Calculated properties

HSE12s run on Sc2ZnAl2 (P4/mbm), (100) surface, 6.5 Å film finished: work function φ = 3.5 eV
DFT-PBEsol run on In4Sn3O12 (#1), magnesium-for-indium substitution (MgIn) (site 3 of 4), on 1 of 8 sublattice sites finished: total spin magnetic moment of the cell = 1 μB, highest spin moment of any atom = 0.137 μB